Computed values

crystal; system; method; remark; quadrupole coupling C_Q of ¹¹⁵In [MHz]
low-density amorphous InGaZnO₄ (5.24 g/cm³); "In atom (bonded to 5 O; 2.66 Å from the defect) at interstitial H (charge +1; as a hydroxyl; nearest metals Zn at 2.4 Å, In at 2.5 Å, In at 2.7 Å, In at 2.7 Å and Zn at 3.6 Å)"; HSE06 on r2SCAN geometries; "such values missed their lab check, which had only other elements; a learned potential made the glass"; -150